Formula; Space group; System; Method; Remark; Result
AlMe2Cl adsorbed on 4H-SiC(0001), with one OH on each top Si atom; -; 1.02 intact molecules per nm²; HSE06-D3//r2SCAN+rVV10; "not checked against measurements; an idealized termination; counts from the monomer, though the vapour can be largely dimers"; adsorption energy (negative if bound) -1.06 eV
the reaction 2 Ru(dmbd)(CO)3(g) + 3 SiH2I2(g) → Ru2Si3(s) + 6 C2H2(g) + 6 CO(g) + 7 H2(g) + 3 I2(g); -; dmbd: 2,3-dimethylbutadiene; r2SCAN+rVV10//rev-vdW-DF2; this method missed its lab check, putting depositions too far uphill; "electronic reaction energy 23.41 eV; reaction free energy with each gas at 1 bar (200 °C) 10.47 eV; reaction free energy with each gas at 1 bar (300 °C) 8.16 eV; reaction free energy with each gas at 1 bar (400 °C) 5.84 eV"
tetragonal rutile SnO2; -; point defect Pt_Sn, neutral charge state, isotropic average; PBEsol (partly with r2SCAN force constants) + T-matrix and Boltzmann transport; the same calculation in r2SCAN missed its lab check; "lattice thermal conductivity at 300 K (1e17 defects/cm³) 38.4 W/(m K); lattice thermal conductivity at 300 K (1e18 defects/cm³) 38.3 W/(m K); lattice thermal conductivity at 300 K (1e19 defects/cm³) 37.8 W/(m K); lattice thermal conductivity at 300 K (1e20 defects/cm³) 34.0 W/(m K); lattice thermal conductivity at 300 K (1e21 defects/cm³) 20.2 W/(m K)"
WN; No. 221; point defect Co_N, chemical potentials bounded by the elemental phases or spontaneous vacancy formation, competing compounds not considered; DFT (r2SCAN); not checked against measurements; "solution energy (W-rich, Co from bulk Co) 1.70 eV; solution energy (N-rich, Co from bulk Co) 2.66 eV"
Hf(NMe2)4 adsorbed on hydroxylated β-Ga2O3(010), with 5.8 terminal OH and 5.8 bridging OH per nm²; -; coverage 0.73 per nm², reacted: HfC8H26N4 (with H2 from the surface, on O); r2SCAN+rVV10; "not checked against measurements; other products may be lower"; reactive adsorption energy from the gas (negative if exothermic) -3.25 eV
InF3(01-12); -; reaction In(py)2* + 3 F* → In vacancy + InF3(py)2(g) (py = pyridine) at a top In atom (originally bonded to 6 F), 1.17 nm² cell; rev-vdW-DF2//r2SCAN+rVV10; "not checked against measurements; a state may be metastable; crowded by its periodic images"; desorption energy of the etch product 3.65 eV
an isolated pair of neutral Ne and Rb atoms; -; lowest electronic state found, relative to the separate atoms; scalar-relativistic ωB97M-V; not checked against measurements; "interaction energy (1.8 Å apart) 3.805 eV; interaction energy (2 Å apart) 1.750 eV; interaction energy (2.2 Å apart) 0.799 eV; interaction energy (2.4 Å apart) 0.371 eV; interaction energy (2.6 Å apart) 0.182 eV; interaction energy (2.8 Å apart) 0.099 eV"
gas-phase abstraction Si(CH3)3(N(CH3)2) + H → Si(CH2)(CH3)2(N(CH3)2) + H2; -; -; ωB97X-D3(BJ); -; "reaction entropy at 298 K and 1 bar 23.6 J/(mol K); zero-point contribution to the reaction enthalpy -9.3 kJ/mol"